r2SCAN predicts that amorphous Zr61Ti21Y18 oxide (remark: a learned potential made the glass) has a static dielectric constant of 23.117.
r2SCAN predicts that amorphous Si73Al27 oxide (remark: a learned potential made the glass) has a static dielectric constant of 4.649.
r2SCAN predicts that glassy In0.89Si0.11Ox (remark: a learned potential made the glass) has a static dielectric constant of 14.919.
r2SCAN gives glassy Ta0.55Al0.34Ba0.11Ox (remark: a learned potential made the glass) a static dielectric constant of 12.318.
r2SCAN predicts that glassy Se0.58Ge0.35Sb0.07 (remark: a learned potential made the glass) has a static dielectric constant of 16.508.
r2SCAN gives glassy Ta0.93W0.07Ox (remark: a learned potential made the glass) a static dielectric constant of 19.524.
r2SCAN gives glassy Ge0.29S0.28Sb0.27Se0.16 (remark: a learned potential made the glass) a static dielectric constant of 22.511.
r2SCAN predicts that glassy SiNH (atomic ratio Si:N:H = 43:21:36, mass density 2.066 g cm⁻³) (remark: a learned potential made the glass) has a static dielectric constant of 7.811.
r2SCAN predicts that glassy Ta0.7Si0.12Zr0.12Ti0.06Ox (remark: a learned potential made the glass) has a static dielectric constant of 16.165.
r2SCAN gives glassy silicon calcium oxynitride (Si0.83Ca0.17O1.696N0.089) (remark: a learned potential made the glass) a static dielectric constant of 5.516.
r2SCAN gives amorphous As26S74 (remark: a learned potential made the glass) a static dielectric constant of 7.164.
r2SCAN gives glassy Si0.68B0.2Al0.12Ox (remark: a learned potential made the glass) a static dielectric constant of 3.877.
r2SCAN predicts that amorphous In66Zn34 oxide (remark: a learned potential made the glass) has a static dielectric constant of 15.461.
r2SCAN predicts that glassy Ga0.8Sn0.12Si0.08Ox (remark: a learned potential made the glass) has a static dielectric constant of 11.135.
r2SCAN predicts that glassy SiH (atomic ratio Si:H = 65:35, mass density 1.802 g cm⁻³) (remark: a learned potential made the glass) has a static dielectric constant of 9.798.
r2SCAN gives glassy Al0.34B0.33Si0.33Ox (remark: a learned potential made the glass) a static dielectric constant of 4.886.
r2SCAN gives glassy Se0.37Si0.3Ge0.28Te0.05 (remark: a learned potential made the glass) a static dielectric constant of 13.299.
r2SCAN predicts that glassy Se0.74Ge0.26 (remark: a learned potential made the glass) has a static dielectric constant of 7.963.
r2SCAN gives glassy AlLaOx (Al:La = 72:28) (remark: a learned potential made the glass) a static dielectric constant of 12.912.
r2SCAN predicts that glassy hafnium silicon oxide (Si/(Hf+Si) = 0.24) (remark: a learned potential made the glass) has a static dielectric constant of 14.719.
r2SCAN predicts that glassy Hf0.54Sr0.25Nb0.21Ox (remark: a learned potential made the glass) has a static dielectric constant of 16.810.
r2SCAN gives amorphous Hf53Y33Zr14 oxide (remark: a learned potential made the glass) a static dielectric constant of 20.125.
r2SCAN predicts that glassy Hf0.55Y0.45Ox (remark: a learned potential made the glass) has a static dielectric constant of 20.130.
r2SCAN predicts that glassy HfSiZrOx (Hf:Si:Zr = 47:28:25) (remark: a learned potential made the glass) has a static dielectric constant of 14.051.